Simulation summary

r²SCAN predicts that a random solid solution of LaCu0.875Al0.125O3 (space group R-3c) has an enthalpy of formation of -2.4 eV atom⁻¹.
r²SCAN+rVV10 with HSE06 band edges gives F on Te's site in Cd4Te3Se (space group P-43m) (in the growth that favours it most) a ΔHf (EF = E_VBM + Eg/2) of 1.12 eV.
r²SCAN+U predicts that C-type FeP3O9(010) (FeO termination above O) has a position of filled surface states above the valence band edge of 1.30 eV, a lowest empty surface level below the bottom of the conduction band of 0.85 eV and an isotropic surface stress f (tensile positive) of 0.2 N/m.
r²SCAN predicts that epsilon-NiIn(10-10) (NiIn termination above In) has an electron work function of 4.4 eV.
r²SCAN+rVV10 gives Tm2Te5 (space group Cmcm) a bulk layer spacing d of 21.47 Å and a shortest interlayer contact of 4.30 Å.
r²SCAN+rVV10 with HSE06 band edges gives Cr on Cu's site in La3CuSiSe7 (space group P63) (in the growth that favours it most) a defect formation energy ΔHD,q (q = +2, EF = EV) of -1.42 eV, a defect formation energy ΔHD,q (q = +1, EF = EV) of -0.45 eV and a defect formation energy ΔHD,q (q = 0, EF = EV) of 0.91 eV.
r²SCAN with HSE06 band edges gives La substituting for Al in sapphire (Al2O3) (in the growth regime where the defect forms most readily) a ΔHf (EF = E_VBM + Eg/2) of 4.95 eV.
r²SCAN+rVV10 gives monoclinic Ba4Fe3Se10(001) (space group P2_1/c) (Se termination above Ba, from the bulk band edges) an ionization energy of 3.6 eV.